DFT results

* La2Ag2O2SeS (P4mm), holes: r2SCAN with spin–orbit coupling peak thermoelectric power factor per relaxation time at 300 K 7.1 ×10¹⁰ W/(m K² s), peak thermoelectric power factor per relaxation time at 600 K 19 ×10¹⁰ W/(m K² s), peak thermoelectric power factor per relaxation time at 900 K 29 ×10¹⁰ W/(m K² s)
* KNaNdTaO5 (P4/nmm), electrons: DFT-HSE06 peak thermoelectric power factor per relaxation time at 300 K 4.4 ×10¹⁰ W/(m K² s), peak thermoelectric power factor per relaxation time at 600 K 12 ×10¹⁰ W/(m K² s), peak thermoelectric power factor per relaxation time at 900 K 20 ×10¹⁰ W/(m K² s)
* Cu$_2$SSe$_2$Zr (#12), CB electrons: HSE06 with spin–orbit coupling maximum PF/τ at 300 K with a Seebeck coefficient of at least 100 μV/K in magnitude 6.2 ×10¹⁰ W/(m K² s)
* C$_3$N$_6$Y$_2$ (#167), CB electrons: HSE06 with spin–orbit coupling peak thermoelectric power factor per relaxation time at 300 K 19 ×10¹⁰ W/(m K² s), peak thermoelectric power factor per relaxation time at 600 K 31 ×10¹⁰ W/(m K² s), peak thermoelectric power factor per relaxation time at 900 K 37 ×10¹⁰ W/(m K² s)
* La$_2$O$_7$Si$_2$ (#12), hole transport: r2SCAN with spin–orbit coupling peak thermoelectric power factor per relaxation time at 300 K 14 ×10¹⁰ W/(m K² s), peak thermoelectric power factor per relaxation time at 600 K 19 ×10¹⁰ W/(m K² s), peak thermoelectric power factor per relaxation time at 900 K 20 ×10¹⁰ W/(m K² s)
* AuSnY (#186), CB electrons: r2SCAN with spin–orbit coupling (remark: The undoped crystal's own electrons and holes change the coefficient by 10 μV/K or more up to 10²¹ per cm³ at 300 K, up to 10²¹ at 600 K and up to 10²¹ at 900 K, and the second set's often at heavier doping and lower temperature too. Those values hang on the overlap, and on giving electrons and holes the same relaxation time. r2SCAN can close a real gap. HSE06 gives these bands no gap) peak thermoelectric power factor per relaxation time at 300 K 6.8 ×10¹⁰ W/(m K² s), peak thermoelectric power factor per relaxation time at 600 K 17 ×10¹⁰ W/(m K² s), peak thermoelectric power factor per relaxation time at 900 K 22 ×10¹⁰ W/(m K² s)
* SmSF (P4/nmm), holes: r2SCAN with spin–orbit coupling peak thermoelectric power factor per relaxation time at 300 K 8.0 ×10¹⁰ W/(m K² s), peak thermoelectric power factor per relaxation time at 600 K 29 ×10¹⁰ W/(m K² s), peak thermoelectric power factor per relaxation time at 900 K 53 ×10¹⁰ W/(m K² s)
* GaV3O9 (C2/c), holes: HSE06 with spin–orbit coupling (remark: The holes are so heavy that they may hop rather than move in bands, which the calculation assumes) peak thermoelectric power factor per relaxation time at 300 K 8.3 ×10¹⁰ W/(m K² s), peak thermoelectric power factor per relaxation time at 600 K 9.2 ×10¹⁰ W/(m K² s), peak thermoelectric power factor per relaxation time at 900 K 9.7 ×10¹⁰ W/(m K² s)
* chalcopyrite As$_2$MgSi, hole transport: HSE06 with spin–orbit coupling maximum PF/τ at 300 K with a Seebeck coefficient of at least 100 μV/K in magnitude 7.4 ×10¹⁰ W/(m K² s)
* ordered Mg$_{0.5}$Zn$_{0.5}$Se (#156), hole transport: r2SCAN with spin–orbit coupling peak thermoelectric power factor per relaxation time at 300 K 7.8 ×10¹⁰ W/(m K² s), peak thermoelectric power factor per relaxation time at 600 K 22 ×10¹⁰ W/(m K² s), peak thermoelectric power factor per relaxation time at 900 K 42 ×10¹⁰ W/(m K² s)
* BaO$_9$S$_3$ (#4), hole transport: HSE06 with spin–orbit coupling (remark: The holes are so heavy that they may hop rather than move in bands, which the calculation assumes) peak thermoelectric power factor per relaxation time at 300 K 2.4 ×10¹⁰ W/(m K² s), peak thermoelectric power factor per relaxation time at 600 K 1.4 ×10¹⁰ W/(m K² s), peak thermoelectric power factor per relaxation time at 900 K 1.1 ×10¹⁰ W/(m K² s)
* Ag2HgSiTeSe3 (Cm), electrons: r2SCAN with spin–orbit coupling (remark: The undoped crystal's own electrons and holes change the coefficient by 10 μV/K or more up to 10¹⁸ per cm³ at 600 K and up to 10¹⁹ at 900 K, and the second set's often at heavier doping and lower temperature too. Those values hang on the gap, and on giving electrons and holes the same relaxation time. r2SCAN usually makes a gap too narrow. HSE06 gives these bands a gap of 0.81 eV) maximum PF/τ at 300 K with a Seebeck coefficient of at least 100 μV/K in magnitude 1.2 ×10¹⁰ W/(m K² s), maximum PF/τ at 600 K with a Seebeck coefficient of at least 100 μV/K in magnitude 6.0 ×10¹⁰ W/(m K² s), maximum PF/τ at 900 K with a Seebeck coefficient of at least 100 μV/K in magnitude 26 ×10¹⁰ W/(m K² s)
* ordered AgInTe$_{0.5}$Se$_{1.5}$ (#5), hole transport: r2SCAN with spin–orbit coupling (remark: The undoped crystal's own electrons and holes change the coefficient by 10 μV/K or more up to 10¹⁸ per cm³ at 600 K and up to 10¹⁹ at 900 K, and the second set's often at heavier doping and lower temperature too. Those values, of which some even have their sign reversed, hang on the gap, and on giving electrons and holes the same relaxation time. r2SCAN usually makes a gap too narrow. HSE06 gives these bands a gap of 0.85 eV) peak thermoelectric power factor per relaxation time at 300 K 6.4 ×10¹⁰ W/(m K² s), peak thermoelectric power factor per relaxation time at 600 K 21 ×10¹⁰ W/(m K² s), peak thermoelectric power factor per relaxation time at 900 K 36 ×10¹⁰ W/(m K² s)
* Ag2MoO4 (Fd-3m), electrons: r2SCAN with spin–orbit coupling peak thermoelectric power factor per relaxation time at 300 K 5.8 ×10¹⁰ W/(m K² s), peak thermoelectric power factor per relaxation time at 600 K 14 ×10¹⁰ W/(m K² s), peak thermoelectric power factor per relaxation time at 900 K 22 ×10¹⁰ W/(m K² s)
* ordered LiTa$_{0.5}$Nb$_{0.5}$O$_3$ (#146), hole transport: HSE06 with spin–orbit coupling peak thermoelectric power factor per relaxation time at 300 K 19 ×10¹⁰ W/(m K² s), peak thermoelectric power factor per relaxation time at 600 K 35 ×10¹⁰ W/(m K² s), peak thermoelectric power factor per relaxation time at 900 K 40 ×10¹⁰ W/(m K² s)
* F$_4$K$_2$Pd (#12), hole transport: r2SCAN with spin–orbit coupling (remark: The holes are so heavy that they may hop rather than move in bands, which the calculation assumes) peak thermoelectric power factor per relaxation time at 300 K 3.7 ×10¹⁰ W/(m K² s), peak thermoelectric power factor per relaxation time at 600 K 3.0 ×10¹⁰ W/(m K² s), peak thermoelectric power factor per relaxation time at 900 K 2.4 ×10¹⁰ W/(m K² s)
* AgBS$_2$ (#122), hole transport: r2SCAN with spin–orbit coupling peak thermoelectric power factor per relaxation time at 300 K 28 ×10¹⁰ W/(m K² s), peak thermoelectric power factor per relaxation time at 600 K 69 ×10¹⁰ W/(m K² s), peak thermoelectric power factor per relaxation time at 900 K 95 ×10¹⁰ W/(m K² s)
* BaCO$_3$ (#59), CB electrons: r2SCAN with spin–orbit coupling peak thermoelectric power factor per relaxation time at 300 K 42 ×10¹⁰ W/(m K² s), peak thermoelectric power factor per relaxation time at 600 K 67 ×10¹⁰ W/(m K² s), peak thermoelectric power factor per relaxation time at 900 K 76 ×10¹⁰ W/(m K² s)
* BiO$_3$Sr (#146), CB electrons: HSE06 with spin–orbit coupling peak thermoelectric power factor per relaxation time at 300 K 15 ×10¹⁰ W/(m K² s), peak thermoelectric power factor per relaxation time at 600 K 15 ×10¹⁰ W/(m K² s), peak thermoelectric power factor per relaxation time at 900 K 12 ×10¹⁰ W/(m K² s)
* LiS$_2$Sc (#166), hole transport: HSE06 with spin–orbit coupling peak thermoelectric power factor per relaxation time at 300 K 16 ×10¹⁰ W/(m K² s), peak thermoelectric power factor per relaxation time at 600 K 44 ×10¹⁰ W/(m K² s), peak thermoelectric power factor per relaxation time at 900 K 71 ×10¹⁰ W/(m K² s)
* Sn2Se3S (P-1), holes: r2SCAN with spin–orbit coupling (remark: The undoped crystal's own electrons and holes change the coefficient by 10 μV/K or more up to 10¹⁸ per cm³ at 600 K and up to 10¹⁹ at 900 K, and the second set's often at heavier doping and lower temperature too. Those values, of which some even have their sign reversed, hang on the gap, and on giving electrons and holes the same relaxation time. r2SCAN usually makes a gap too narrow. HSE06 gives these bands a gap of 1.06 eV) peak thermoelectric power factor per relaxation time at 300 K 35 ×10¹⁰ W/(m K² s), peak thermoelectric power factor per relaxation time at 600 K 49 ×10¹⁰ W/(m K² s), peak thermoelectric power factor per relaxation time at 900 K 58 ×10¹⁰ W/(m K² s)
* CsF$_3$Sr (#221), hole transport: HSE06 with spin–orbit coupling peak thermoelectric power factor per relaxation time at 300 K 65 ×10¹⁰ W/(m K² s), peak thermoelectric power factor per relaxation time at 600 K 68 ×10¹⁰ W/(m K² s), peak thermoelectric power factor per relaxation time at 900 K 60 ×10¹⁰ W/(m K² s)
* AsLi (#14), hole transport: r2SCAN with spin–orbit coupling (remark: The undoped crystal's own electrons and holes change the coefficient by 10 μV/K or more up to 10¹⁹ per cm³ at 900 K, and the second set's often at heavier doping and lower temperature too. Those values hang on the gap, and on giving electrons and holes the same relaxation time. r2SCAN usually makes a gap too narrow. HSE06 gives these bands a gap of 0.98 eV) peak thermoelectric power factor per relaxation time at 300 K 8.9 ×10¹⁰ W/(m K² s), peak thermoelectric power factor per relaxation time at 600 K 22 ×10¹⁰ W/(m K² s), peak thermoelectric power factor per relaxation time at 900 K 37 ×10¹⁰ W/(m K² s)
* Cu$_2$MgS$_3$SeSi (#8), CB electrons: r2SCAN with spin–orbit coupling maximum PF/τ at 300 K with a Seebeck coefficient of at least 100 μV/K in magnitude 2.0 ×10¹⁰ W/(m K² s)